Simulation summary

| Formula | System | Method | Remark | Result |
|---|---|---|---|---|
| bare W(110) | reaction HfCp(OMe)3 → C8H13HfO3* + H* (by C-H scission; HfCp(OMe)3 = (cyclopentadienyl)trimethoxohafnium) at a full inhibitor layer of (dimethylamino)trimethylsilane (bound by SiMe3(NMe2) → SiC5H14N* + ½ H2; 2.0 per nm²), less one molecule per cell,, 1.48 nm² cell, gas at 10 Pa | transition-state theory on optB88-vdW//r²SCAN+rVV10 | not checked against measurements; other bonds change too; with estimated vibrations | log10 of the reverse rate constant in s⁻¹ (250 °C) -8.2 |
| bare Ru(0001) | reaction MoCl5 → MoCl4* + Cl* at a full inhibitor layer of aniline (bound by aniline → C6H6N* + ½ H2; 1.9 per nm²), less one molecule per cell,, 1.57 nm² cell, gas at 10 Pa | transition-state theory on optB88-vdW//r²SCAN+rVV10 | not checked against measurements; an unconfirmed saddle; its electronic state is in doubt; other bonds change too; with estimated vibrations | log10 of the reverse rate constant in s⁻¹ (400 °C) 8.1 |
| clean (100) surface of TiN | reaction [C2H3O2]* + WF6 → F* + [C2H3O2]WF5* at a full inhibitor layer of acetic acid (bound by AcOH → C2H3O2* + ½ H2; 5.6 per nm²), less one molecule per cell,, 1.78 nm² periodic slab, gas held at 10 Pa | transition-state theory on r²SCAN+rVV10 | not checked against measurements; from a constrained structure, not a true saddle; other bonds change too; with estimated vibrations | log10 of the reverse rate constant in s⁻¹ (400 °C) 10.6 |